Calculated properties

| formula | symmetry | method | result | measured |
|---|---|---|---|---|
| CsNaZn2P2 | P-3m1 | PET-OMat-S (machine-learned potential) | stiffness matrix element C44 15.58 GPa; polycrystalline Poisson's ratio ν (Hill average) 0.226; polycrystalline longitudinal sound velocity 4.357 km s⁻¹; polycrystalline transverse sound velocity 2.594 km s⁻¹; Debye temperature derived from elastic moduli 293.8 K | - |
| TlPbI3 | R-3 | PET-OMat-S (machine-learned potential) | stiffness matrix element C44 4.35 GPa; polycrystalline Poisson's ratio ν (Hill average) 0.377; polycrystalline longitudinal sound velocity 1.771 km s⁻¹; polycrystalline transverse sound velocity 0.786 km s⁻¹; Debye temperature derived from elastic moduli 72.36 K | - |
| ZrCu5P | P4/mmm | PET-MAD-S 1.6 (machine-learned potential) | stiffness matrix element C44 7.94 GPa; polycrystalline Poisson's ratio ν (Hill average) 0.428; polycrystalline longitudinal sound velocity 4.406 km s⁻¹; polycrystalline transverse sound velocity 1.560 km s⁻¹; Debye temperature derived from elastic moduli 217.8 K | - |
| ZrO2 | P4_2/nmc | PBEsol | stiffness matrix element C44 34.29 GPa; max. Γ phonon freq. (computed cell) 686.5 1/cm; polycrystalline Poisson's ratio ν (Hill average) 0.322; polycrystalline longitudinal sound velocity 6.908 km s⁻¹; polycrystalline transverse sound velocity 3.538 km s⁻¹; Debye temperature derived from elastic moduli 529.0 K | Poisson's ratio 0.31 (tetragonal, TZP ceramic); ZrO2 (phase not stated): longitudinal speed of sound 7020 m/s (ceramic, sample density 5.70 g/cm3), transverse speed of sound 3660 m/s (ceramic, sample density 5.70 g/cm3) |